We ran r2SCAN meta-GGA on marcasite-type OsP2 (Pnnm) (-1% uniaxial strain along [100]) (remark: doubtful) and found that its static dielectric constant ε_0 is 27.4.
When monoclinic AlB₂N₂P (Cm) (ε_[001] = -1.5%, uniaxial) is calculated with PBE+D3(BJ), the static dielectric constant ε_0 is 10.2.
When CdSnS2 (R3m) (+0.75% uniaxial strain along [1-100]) is calculated with PBE+D3(BJ) (remark: doubtful), the static dielectric constant ε_0 is 13.6.
When monoclinic Ga₃InN₄ (Pm) (ε_[010] = -1%, uniaxial) is calculated with DFT (PBE) (remark: doubtful), the static dielectric constant ε_0 is 12.8.